First-principles data

- Zr2Sn3 in C2/m, monoclinic: DFT-r2SCAN distance between the nearest zirconium and tin atoms 2.91 Å
- FeV6Sb3O24 in R3, rhombohedral: r²SCAN+U distance between the nearest vanadium and oxygen atoms 1.64 Å, distance between the nearest antimony and oxygen atoms 1.96 Å, distance between the nearest iron and oxygen atoms 1.98 Å
- CsAg2AsO4 in I-42m, tetragonal: DFT-r2SCAN distance between the nearest arsenic and oxygen atoms 1.70 Å, distance between the nearest silver and oxygen atoms 2.40 Å, distance between the nearest cesium and oxygen atoms 2.97 Å
- HfPd2Zn in Fm-3m, cubic: DFT-r2SCAN distance between the nearest hafnium and palladium atoms 2.75 Å, distance between the nearest palladium and zinc atoms 2.75 Å
- Sr2PtCuIn4 in Amm2: DFT-r2SCAN distance between the nearest copper and indium atoms 2.71 Å, distance between the nearest platinum and indium atoms 2.79 Å, distance between the nearest strontium and platinum atoms 3.16 Å, distance between the nearest strontium and copper atoms 3.18 Å
- V4Zn2CN in P-3m1, trigonal: DFT-r2SCAN distance between the nearest vanadium and nitrogen atoms 1.98 Å, distance between the nearest vanadium and carbon atoms 2.00 Å, distance between the nearest vanadium and zinc atoms 2.72 Å
- Ba3MgFe2O9 in P-3m1: r²SCAN+U distance between the nearest iron and oxygen atoms 1.84 Å, distance between the nearest magnesium and oxygen atoms 2.11 Å, distance between the nearest barium and oxygen atoms 2.79 Å
- Cs2CrNp2Se6 in C2/m, monoclinic: r²SCAN+rVV10 distance between the nearest chromium and selenium atoms 2.62 Å, distance between the nearest neptunium and selenium atoms 2.86 Å, distance between the nearest cesium and selenium atoms 3.55 Å
- CaCuScSe3 in Cmcm: DFT-r2SCAN distance between the nearest copper and selenium atoms 2.40 Å, distance between the nearest scandium and selenium atoms 2.73 Å, distance between the nearest calcium and selenium atoms 2.97 Å
- Mg2FeTaO6 in P21/m, monoclinic: r²SCAN+U distance between the nearest tantalum and oxygen atoms 1.96 Å, distance between the nearest magnesium and oxygen atoms 2.01 Å, distance between the nearest iron and oxygen atoms 2.02 Å
- C4H8ClN in P21/c, monoclinic: r²SCAN+rVV10 distance between the nearest hydrogen and nitrogen atoms 1.04 Å, distance between the nearest carbon and hydrogen atoms 1.07 Å, NN C–C separation 1.20 Å, distance between the nearest hydrogen and chlorine atoms 2.11 Å
- Ca2Rh2Zn in C2/c, monoclinic: DFT-r2SCAN distance between the nearest rhodium and zinc atoms 2.51 Å, distance between the nearest calcium and rhodium atoms 2.96 Å